First-principles data

orthorhombic MgGe6 (space group Cmcm); GFN1-xTB (tight binding) (remark: doubtful: it relaxed to a cell whose proportions differ from the given one's by over 8%); average volume per atom: 23 Å^3/atom
triclinic C10H8Br2F2N2Pd (space group P-1), at 0.5 GPa; r2SCAN+rVV10 (remark: doubtful); hole conductivity effective mass (directional harmonic mean): 2.782 m0
monoclinic SnZnAg2STe3 (space group Cm), under biaxial strain of -1% in the (001) plane; PET-MAD-S 1.6+D3(BJ) (machine-learned potential); elastic strain energy: 0.840 meV atom⁻¹; average in-plane normal stress (+ tensile, − compressive): -0.477 GPa
MgCN2 (space group R-3m); G0W0+BSE; electron–hole binding energy of the lowest direct excitonic state: 1.426 eV; real part of the complex refractive index at 589 nm with excitonic effects: 1.891
trigonal FeBaS2O8 (space group P-3m1), under uniaxial strain of -1.5% in the [0001] direction; DFT-PBEsol; average volume per atom: 14 Å^3/atom
monoclinic Pt2MoSe5Te (space group Cm), under uniaxial strain of -0.75% in the [010] direction; PBEsol+DMFT; max. long-lived d moment (PM state): 0.097 μB; maximum equal-time d-shell moment: 1.773 μB
L12 MnPt3 (space group Pm-3m), spins up-up-down-down; DFT-PBEsol; mean NN distance: 2.738 Å
monoclinic NiAgI4 (space group C2); PET-OMat-S (machine-learned potential) (remark: doubtful); elastic Debye temperature θD: 85.87 K